Calculated properties

compound & symmetry & system & method & calculated ε(lowest unoccupied) − ε(highest occupied) [eV] \\
\hline
Si8C7Ge & F-43m & neutral native C interstitial (C_i), supercell of 64 atoms & DFT (r2SCAN) & 0.082 \\
Sn3Ge5Si4 & Cm & In substituting for Sn (next to 3 Ge and 1 Sn), 1 in 9 & rMS-RPBEl & 0.000 \\
In7As2Sb5 & P1 & S substituting for As (site 2 of 2), 1 in 4 & hybrid DFT (HSE06) & 0.000 \\
Bi3Sb3Se2Te7 & P1 & - & rVV10 & 0.194 \\